HSE gives Sb-site S (SSb) in zinc blende indium antimonide (space group F-43m, No. 216) (chemical potentials referenced to the elemental phases) (remark: an unsure finite-size correction; not checked against measurements) a midgap formation energy of -0.47 eV, an equilibrium charge state for a mid-gap Fermi level of 1 e and a formation energy at the VBM for charge state +1 of -0.65 eV.
RPBE gives a regular Si-Si bond near the interface of Si4O5N2 on Si(001) (0.1 Å into the amorphous Si4O5N2 from interface 2, total charge 0, reaction: Si-Si + HF → Si-F + H-Si) (remark: one path at one site in one model; the reactants have a lower arrangement; not checked against measurements) a formation energy of the initial state from the neutral site and gas-phase HF of 0.68 eV.